First-principles data

Y3BiTe2(100) slab (C2/m), 12.3 Å thick film by HSE -> N(E) within ~0.2 eV of E_F 0.461 states/eV per atom
tungsten digermanide(001) slab (Pnma), 4.3 Å thick film by GGA-PBEsol -> N(E) within ~0.2 eV of E_F 0.696 states/eV per atom
Au3Sn2(010) slab (Fdd2), 7.0 Å thick film by r²SCAN (remark: doubtful) -> N(E) within ~0.2 eV of E_F 0.438 states/eV per atom
Pd2NiTe2(010) slab (Ibam), 11.3 Å thick film by GGA-PBEsol -> N(E) within ~0.2 eV of E_F 0.508 states/eV per atom